Simulation summary

With PET-OMat-S (machine-learned potential), we obtain for NbMoCr2N2 in P4mm a G_VRH of 138.1 GPa, an E_VRH of 357.8 GPa, an elastic tensor component C11 of 468.8 GPa, an elastic tensor component C12 of 308.9 GPa, an elastic tensor component C13 of 143.7 GPa and an elastic tensor component C33 of 505.8 GPa.
Calculations on La2TaNbN4 in P-6m2 with PET-OMat-S (machine-learned potential) yield a G_VRH of 109.8 GPa, an E_VRH of 279.5 GPa, an elastic tensor component C11 of 320.8 GPa, an elastic tensor component C12 of 108.2 GPa, an elastic tensor component C13 of 154.6 GPa and an elastic tensor component C33 of 389.6 GPa.